DFT results

| compound | space group | theory | result |
|---|---|---|---|
| BaMnSe<sub>4</sub>Y | P-1 | r2SCAN+rVV10 | electrons per atom (filled shells, Ba 5p) 6.0; band centre from the valence band top (filled shells, Ba 5p) -12.73 eV; electrons per atom (filled shells, Y 4d) 1.8; electrons per atom (filled shells, Mn 3d) 5.4; band centre from the valence band top (filled shells, Mn 3d) -2.68 eV; electrons per atom (filled shells, Se 4p) 4.9 |
| AuPt<sub>8</sub> | Immm | r²SCAN | electrons per atom (filled shells, Pt 5d) 8.9; band centre from the Fermi level (filled shells, Pt 5d) -3.26 eV; electrons per atom (filled shells, Au 5d) 9.7; band centre from the Fermi level (filled shells, Au 5d) -4.42 eV |
| C<sub>12</sub>H<sub>11</sub>N<sub>5</sub>O<sub>2</sub>S | P-1 | r2SCAN+rVV10 | electrons per atom (filled shells, N 2p) 3.1; band centre from the valence band top (filled shells, N 2p) -5.64 eV; electrons per atom (filled shells, S 3p) 4.3; band centre from the valence band top (filled shells, S 3p) -1.87 eV |
| Ba<sub>3</sub>Ge<sub>4</sub>In<sub>2</sub>Zn<sub>2</sub> | P-3m1 | r²SCAN | electrons per atom (filled shells, Ba 5p) 6.0; band centre from the Fermi level (filled shells, Ba 5p) -13.87 eV; electrons per atom (filled shells, Zn 3d) 10; band centre from the Fermi level (filled shells, Zn 3d) -7.43 eV; electrons per atom (filled shells, In 5s) 1.1; band centre from the Fermi level (filled shells, In 5s) -6.15 eV |
| RhRu<sub>2</sub>Sc<sub>3</sub>Sn<sub>3</sub> | P-62m | r²SCAN | electrons per atom (filled shells, Sn 5s) 1.3; band centre from the Fermi level (filled shells, Sn 5s) -7.97 eV; electrons per atom (filled shells, Sn 5p) 2.8; band centre from the Fermi level (filled shells, Sn 5p) -3.14 eV |
| Al<sub>2</sub>AuRhTi<sub>2</sub> | P-6m2 | r²SCAN | electrons per atom (filled shells, Al 3p) 2.5; band centre from the Fermi level (filled shells, Al 3p) -3.32 eV |
| CoGe<sub>4</sub>La<sub>2</sub>Pt | Amm2 | r²SCAN | electrons per atom (filled shells, La 5d) 2.2; band centre from the Fermi level (filled shells, La 5d) -2.72 eV; electrons per atom (filled shells, La 4f) 0.2; band centre from the Fermi level (filled shells, La 4f) -1.83 eV; electrons per atom (filled shells, Co 3d) 7.9; band centre from the Fermi level (filled shells, Co 3d) -1.78 eV |
| FeInO<sub>6</sub>Pt | P4<sub>2</sub>nm | r2SCAN+U | electrons per atom (filled shells, In 5p) 0.6; band centre from the valence band top (filled shells, In 5p) -3.77 eV; electrons per atom (filled shells, O 2p) 4.9; band centre from the valence band top (filled shells, O 2p) -2.78 eV |
| C<sub>6</sub>H<sub>8</sub>N<sub>2</sub>O<sub>6</sub> | C2/c | r2SCAN+rVV10 | electrons per atom (filled shells, C 2p) 2.3; band centre from the valence band top (filled shells, C 2p) -5.33 eV; electrons per atom (filled shells, H 1s) 0.5; band centre from the valence band top (filled shells, H 1s) -6.41 eV; electrons per atom (filled shells, O 2p) 4.8; band centre from the valence band top (filled shells, O 2p) -3.44 eV |
| GaV2O5 | C2/c | r2SCAN+U | electrons per atom (filled shells, Ga 4s) 0.4; band centre from the valence band top (filled shells, Ga 4s) -7.48 eV; electrons per atom (filled shells, Ga 4p) 0.7; band centre from the valence band top (filled shells, Ga 4p) -5.25 eV; electrons per atom (filled shells, V 3d) 3.0; band centre from the valence band top (filled shells, V 3d) -2.93 eV |
| NiPd3 | Pm-3m | r²SCAN | electrons per atom (filled shells, Ni 3d) 8.7; band centre from the Fermi level (filled shells, Ni 3d) -2.00 eV; electrons per atom (filled shells, Pd 4d) 9.3; band centre from the Fermi level (filled shells, Pd 4d) -2.92 eV |
| Ca<sub>2</sub>Fe<sub>6</sub>P<sub>5</sub> | I4/mmm | r²SCAN | electrons per atom (filled shells, Fe 3d) 6.8; band centre from the Fermi level (filled shells, Fe 3d) -2.75 eV; electrons per atom (filled shells, P 3p) 4.1; band centre from the Fermi level (filled shells, P 3p) -4.32 eV |